{"compound": "GaInAsP", "space_group": "R3m", "method": "r2SCAN+rVV10", "shallow-donor binding energy in the hydrogenic effective-mass approximation [meV]": 4.9, "effective Bohr radius of a hydrogenic donor [angstrom]": 110.0, "ε_static (point-charge screening)": 13.3}
{"compound": "Ga2GeO5", "space_group": "P-1", "method": "DFT-r2SCAN", "shallow-donor binding energy in the hydrogenic effective-mass approximation [meV]": 44.7, "effective Bohr radius of a hydrogenic donor [angstrom]": 15.0, "ε_static (point-charge screening)": 10.6}